Calculated properties

compound & symmetry & system & method & remark & result \\
\hline
zinc-blende gallium nitride & - & (1 1 0)-oriented surface, thickness t = 9.6 Å & vdW-DF & doubtful: it includes the strain energy of another functional's geometry & surface formation energy 1.80 J/m^2 \\
cubic indium arsenide & F$\bar{4}$3m, #216 & neutral indium self-interstitial, arsenic-rich, 32 atoms/cell & SevenNet-l3i5 (machine-learned potential) & - & E$_{f}$ 2.48 eV \\
C15 HfZn2 & Fd-3m & V substituting for Hf, 1 in 8 & r2SCAN meta-GGA & - & average DOS within approximately ±0.4 eV of the Fermi level 0.846 states/eV per atom; total spin magnetic moment of the cell 0.000 μB; max. atomic spin moment m$_{s}$ 0.001 μB \\
zinc-blende SiGe & F$\bar{4}$3m, #216 & (1 1 0)-oriented surface, H-terminated 7.8 Å slab & DFT (PBEsol) & - & ionisation energy 4.56 eV \\